First-principles data

| Compound | Symmetry | Case | Method | Remark | Result |
|---|---|---|---|---|---|
| Ti2Te | P63/mmc | - | r²SCAN | - | density of states within about 0.2 eV of the Fermi level 0.713 states/eV per atom |
| Cs$_2$TeBr$_4$I$_2$ | C2/m, #12 | - | PBEsol | doubtful: it relaxed to a cell whose proportions differ from the given one's by over 8% | transverse speed of sound in a polycrystal 1.133 km/s; elastic Debye temperature 111.2 K |
| AlLaZnIn2 | I-4m2 | - | PBEsol+D3(BJ) | - | volume 22.1 Å³ per atom |
| SrBi$_2$O$_4$ | C2/m, #12 | -1.5% (100) biaxial strain | HSE06+D3(BJ) | - | volume 16.8 Å³ per atom |
| Ba$_4$PBr$_5$ | Immm, #71 | - | PBEsol | - | elastic Debye temperature 163.1 K |
| K$_4$ZnSb$_2$ | R-3m, #166 | - | r2SCAN+D4 | - | electron effective mass 0.25 electron masses |
| Mg$_4$NiRh | Cmmm, #65 | - | HSE06 | - | theoretical band gap 0.00 eV |
| La$_2$AsO$_2$ | I4/mmm, #139 | - | PBEsol | - | formation energy -2.69 eV per atom |
| B$_3$PAsSb | P3m1, #156 | - | N12 | - | transverse speed of sound in a polycrystal 4.828 km/s; elastic Debye temperature 654.1 K |
| Sc$_4$Al$_3$N$_7$ | R-3m, #166 | - | r²SCAN | - | formation energy -1.78 eV per atom |
| Sc$_2$O$_2$Se | P-3m1, #164 | - | PBEsol | - | static dielectric constant 19.3 |
| Bi$_2$CrInO$_6$ | R3, #146 | - | SevenNet-l3i5 (machine-learned potential) | - | bulk modulus 107 GPa |